DFT results

Formula & Case & Method & Remark & Charge state stable throughout the band gap of amorphous InGaZnO$_{4}$ [e] \\
\hline
carbon on the oxygen site near the interface of a-HfO$_{2}$ on a-InGaZnO$_{4}$ & 3.1 Å into the amorphous InGaZnO4 from interface 1 & HISS & one site in one model; shallow levels aren't counted; includes a wider rearrangement of the stack & 6 \\
W_Ga near the a-SiO$_{2}$/a-InGaZnO$_{4}$ interface (model 2) & 1.8 Å into the amorphous InGaZnO4 from interface 1 & DFT (r2SCAN) & one site in one model; shallow levels aren't counted; includes a wider rearrangement of the stack & 3 \\